Simulation summary

Crystal  Space group  Theory  Result
Co$_{2}$NiCuAl$_{4}$  Amm2, No. 38  AM05  density of states within about 0.2 eV of the Fermi level 0.499 states/eV per atom
Ge$_{4}$SO$_{7}$  R3, No. 146  MACE-MPA-0 (machine-learned potential)  bulk modulus 183 GPa
MgAg2TeSe4  Cmmm  r²SCAN  density of states within about 0.4 eV of the Fermi level 0.505 states/eV per atom; energy relative to the Imma order with 46% unlike pairs 126.7 meV/atom
ZrMnIrGe  F-43m, No. 216  HISS  computed band gap 1.82 eV